Calculated properties

r²SCAN+rVV10 gives C10H8O2 (space group P-1) a ΔE_f of -0.07 eV atom⁻¹. r²SCAN+U gives LiYMo3O8 (space group P3m1) a K/μ of 2.68, a longitudinal elastic wave velocity (v_l) of 5.99 km s⁻¹, a speed of sound (transverse waves) of 2.99 km s⁻¹, an average sound velocity of 3.35 km s⁻¹, a θ_Debye of 432 K and a minimum lattice thermal conductivity κ_min of 1.2 W/m-K. r2SCAN predicts that MnRh4Ga3 (space group R-3m) (remark: metallic, and in good metals electrons carry most of the heat) has a K/μ of 2.18, a longitudinal elastic wave velocity (v_l) of 5.66 km s⁻¹, a speed of sound (transverse waves) of 3.02 km s⁻¹, an average sound velocity of 3.37 km s⁻¹, a θ_Debye of 421 K and a minimum lattice thermal conductivity κ_min of 1.1 W/m-K. r2SCAN predicts that Cu2Ga2Pd (space group C2/m) has a number of electrons in occupied 4d states per Pd atom of 9.3, a DOS-weighted average of E − E_F over occupied Pd 4d states of -3.75 eV, a number of electrons in occupied 3d states per Cu atom of 9.7, a DOS-weighted average of E − E_F over occupied Cu 3d states of -3.41 eV, a number of electrons in occupied 4s states per Ga atom of 1.2 and a DOS-weighted average of E − E_F over occupied Ga 4s states of -7.11 eV.